DFT results

* lutetium sesquisulfide (space group #62), -2% uniaxial strain parallel to [001]: r²SCAN orientationally averaged effective hole mass (harmonic average) 0.558 m0, E_strain 2.338 meV atom⁻¹, uniaxial stress (+ tensile, − compressive) -1.716 GPa
* diindium trisulfide (space group #9), -1.5% uniaxial strain parallel to [010]: PBEsol+D3 orientationally averaged effective hole mass (harmonic average) 1.039 m0
* Na2InBiI6 (space group #146), (0001)-plane biaxial strain: +1%: r²SCAN orientationally averaged effective hole mass (harmonic average) 0.485 m0
* LiBa4Nb3O12 (space group #229): PBEsol (remark: doubtful) orientationally averaged effective hole mass (harmonic average) 1.568 m0
* GdOH (space group #166), (0001)-plane biaxial strain: +1.5%: PBEsol orientationally averaged effective hole mass (harmonic average) 0.775 m0, largest on-site spin moment 6.777 μ_B, E_strain 4.127 meV atom⁻¹, average in-plane stress (tensile positive) 3.597 GPa
* NaPb2F5 (space group #139): LDA orientationally averaged effective hole mass (harmonic average) 1.795 m0
* SrScAgTe3 (space group P21/m): r²SCAN orientationally averaged effective hole mass (harmonic average) 0.374 m0, arithmetic mean of the Voigt and Reuss shear moduli 18.92 GPa, VRH Young's modulus 48.83 GPa, VRH Poisson's ratio 0.291, longitudinal sound velocity v_l (polycrystalline) 3.339 km s⁻¹
* Rb3NbO4 (space group #121), (100)-plane biaxial strain: +3%: r²SCAN (remark: doubtful) orientationally averaged effective hole mass (harmonic average) 3.970 m0
* K2SnI6 (space group #225): r²SCAN (remark: doubtful) orientationally averaged effective hole mass (harmonic average) 0.863 m0
* Mg2LaTaO6 (space group #148), +3% uniaxial strain parallel to [11-20]: r²SCAN (remark: doubtful) orientationally averaged effective hole mass (harmonic average) 2.632 m0
* alpha-mercury(I) molybdate: r²SCAN orientationally averaged effective hole mass (harmonic average) 0.589 m0
* Rb3TaS4 (space group I-43m): PBEsol orientationally averaged effective hole mass (harmonic average) 1.524 m0
* Cu2MoO4 (space group #227): LDA (remark: doubtful) orientationally averaged effective hole mass (harmonic average) 2.837 m0
* MnAl2TiO6 (space group #146): HISS (remark: not the ground state) orientationally averaged effective hole mass (harmonic average) 1.867 m0, largest on-site spin moment 4.345 μ_B
* CsZnCoH6 (space group #149), at 3 gigapascals: GLLB-SC orientationally averaged effective hole mass (harmonic average) 1.363 m0
* Zn3InAlS6 (space group #146): PBEsol orientationally averaged effective hole mass (harmonic average) 0.623 m0
* aluminum trihydride (space group #167), at 20 gigapascals: PBEsol orientationally averaged effective hole mass (harmonic average) 0.591 m0
* potassium metatantalate (space group #65): PBEsol orientationally averaged effective hole mass (harmonic average) 2.107 m0, arithmetic mean of the Voigt and Reuss shear moduli 62.95 GPa, VRH Young's modulus 164.4 GPa, VRH Poisson's ratio 0.306, longitudinal sound velocity v_l (polycrystalline) 5.801 km s⁻¹ [experimental value: KTaO3 (Pm-3m): shear modulus = 124 GPa, Young's modulus = 316 GPa, Poisson's ratio = 0.27]
* Ca2Pb4Se3S3 (space group #10): PBEsol orientationally averaged effective hole mass (harmonic average) 0.216 m0, arithmetic mean of the Voigt and Reuss shear moduli 31.52 GPa, VRH Young's modulus 79.71 GPa, VRH Poisson's ratio 0.265, longitudinal sound velocity v_l (polycrystalline) 3.874 km s⁻¹
* MgZn7Te8 (space group #121): r²SCAN orientationally averaged effective hole mass (harmonic average) 0.251 m0
* NiAs-type beryllium selenide: r²SCAN orientationally averaged effective hole mass (harmonic average) 0.393 m0
* BaVAsO6 (space group #163): MS0 orientationally averaged effective hole mass (harmonic average) 1.602 m0, energy difference ΔE with respect to the P312 ordered configuration -0.137 meV atom⁻¹
* Y3ScO6 (space group #148): TASK orientationally averaged effective hole mass (harmonic average) 1.719 m0
* ZnIn2SnO6 (space group #146): TASK orientationally averaged effective hole mass (harmonic average) 2.080 m0, 50th-percentile optical transition energy 10.46 eV